Within DFT-PBEsol, Tl2AlGaSe4 [I-42m, tetragonal] (remark: doubtful: the cell and its end members may not have kept one structure) is found to have a ΔH_mix relative to TlGaSe2 (I4/mcm) and TlAlSe2 (I4/mcm) of 1.381 meV atom⁻¹.